Simulation summary

We ran PBE+D3(BJ) on a sheet of Mn4Se3Te (Amm2) (1 layer) and found that its nearest-neighbor distance averaged over all atoms is 2.392 Å, its thickness t measured between outermost atomic centres is 3.373 Å, its a is 3.591 Å and its unit-cell parameter b is 7.155 Å.
We ran DFT (r2SCAN) on the (001) surface of PaC2 (I4/mmm) (12.2 Å film) and found that its nearest-neighbor distance averaged over all atoms is 1.677 Å, its slab thickness between the outermost nuclei is 10.43 Å and its minimum nearest-neighbour distance is 1.356 Å.